| compound | symmetry | case | functional | remark | result |
|---|---|---|---|---|---|
| a shorted capacitor of polar (Pca21) HfO2 (001) between W(110) electrodes | - | 8 cation planes thick, bcc W strained to fit the film, abrupt single-domain model, polarization counted from cubic fluorite, with 1/2 H added for each outermost cation at its top interface | TASK on r2SCAN+rVV10 geometries | not checked against measurements | difference between the polarities in the two interfaces' mean electron barrier (polarized up minus down) -0.17 eV |
| NbSi2 | P6222 | C_i–V_Nb center, in a hole beside the vacant site | RPBE | not checked against measurements | formation energy relative to that of C's most stable site (extreme Nb-rich limit, where a native defect costs no energy) 4.03 eV; formation energy relative to that of C's most stable site (extreme Si-rich limit, where a native defect costs no energy) 0.00 eV; formation energy relative to that of C's most stable site (chemical potentials midway between their two extremes) 1.32 eV |
| a regular Ge-Ge bond with added F near the interface of GeO2 on Ge(001) | - | 1.1 Å into the Ge from interface 1 | HISS | one site in one model; shallow levels aren't counted | stable charge with the Fermi level at the VBM of Ge 1 e; stable charge with the Fermi level at the CBM of Ge -1 e |
| clean monoclinic HfO2(001) surface | - | N atom (in C4H13N2Si; bonded to 2 C and Si, and to Hf of the surface) of reacted SiH(NMe2)3 (split into C4H13N2Si (on Hf and O) and C2H6N (on Hf)), θ = 0.95 nm⁻² | HSE06 ΔSCF on r2SCAN+rVV10 geometries | not checked against measurements; the surface is metastable, as it has a lower form; other products may be lower | core-level N 1s binding-energy shift (relative to N bonded to 2 C and Si in gaseous SiH(NMe2)3) 0.76 eV |